First-principles data

Na(110) on LiTaO3(10−10) (lithium niobate structure); r2SCAN+rVV10; film–substrate separation: 1.16 Å